DFT results

When F on O's site next to a vacancy of O in hexagonal La2O3 (space group P-3m1) is calculated with r²SCAN, the lowest total energy found for defects 4.56 Å apart minus that of the nearest pair in the +3 charge state is -0.17 eV and the lowest total energy found for defects 5.04 Å apart minus that of the nearest pair in the +3 charge state is 0.00 eV. When substitutional Cr on the Mg site in Li4Ca2MgSi2N6 (space group C2/m, no. 12) (growth conditions giving the lowest defect formation energy) is calculated with r²SCAN with HSE06 band edges (remark: further charges may be stable), the formation energy with the Fermi level at midgap is 0.45 eV. When Ge4Se3S(0 1 0) surface (space group Pmn2_1, no. 31) (top layer Ge2SeS, then Ge2Se2) is calculated with r²SCAN, the surface relaxation Δz of the outer Se atoms (relative to the slab center, outward positive) is -0.24 angstrom and the surface relaxation Δz of the outer S atoms (relative to the slab center, outward positive) is -0.45 angstrom. When InTiVF6(0 0 1) surface (space group C2/c, no. 15) (top layer a half-occupied layer of In, then 3 F) is calculated with r²SCAN+U, the surface relaxation Δz of the outer In atoms (relative to the slab center, outward positive) is -0.40 angstrom. When C2H4CuN8O2(1 0 0) surface (space group P-1, no. 2) (top layer H, then 2 N, from the bulk band edges) is calculated with r²SCAN+rVV10, the ionization potential is 7.1 eV. We ran r²SCAN with HSE06 band edges on an O self-interstitial in Ca11Al14O32 (space group C2, no. 5) (growth conditions giving the lowest defect formation energy) and found that its formation energy with the Fermi level at midgap is 1.47 eV. When LiI·2H2O (space group P-1, no. 2) is calculated with r²SCAN+rVV10, the monolayer ionization energy is 6.37 eV, the depth of the monolayer conduction band minimum below the vacuum level is 1.85 eV, the monolayer thickness between outermost atomic centers is 4.03 angstrom, the basal spacing of the crystal is 6.11 angstrom and the nearest atom-pair distance across the interlayer gap is 2.60 angstrom. We ran r²SCAN on Sc6GeS5 (space group C2/m, no. 12) and found that its first-neighbor distance r(Sc–Ge) is 2.62 angstrom and its first-neighbor distance r(Sc–S) is 2.63 angstrom.